Calculated properties

Within RPBE, Mn on the Si site (Mn_{Si}) in NiSi (Pnma) is found to have a Mn defect site moment along the supercell's total magnetic moment of 3.75 μ_B.

Mn on the Al site (Mn_{Al}) in AlRu (Pm-3m) was studied in RPBE, where its Mn defect site moment along the supercell's total magnetic moment equals 2.61 μ_B.

Within GGA-PBEsol, a substitutional Mn impurity (Mn_{Ru}) in Ru (P6_3/mmc) (remark: it's magnetic in only some functionals) is found to have a Mn defect site moment along the supercell's total magnetic moment of 1.39 μ_B.

Mn on Co's site in CoSi2 (Fm-3m) was studied in RPBE, where its Mn defect site moment along the supercell's total magnetic moment equals 1.55 μ_B.

Within GGA-PBEsol, a substitutional Mn impurity (Mn_{Au}) in Au (Fm-3m) is found to have a Mn defect site moment along the supercell's total magnetic moment of 4.03 μ_B.

A substitutional Mn impurity (Mn_{W}) in W (Im-3m) was studied in GGA-PBEsol (remark: it's magnetic in only some functionals), where its Mn defect site moment along the supercell's total magnetic moment equals 2.05 μ_B.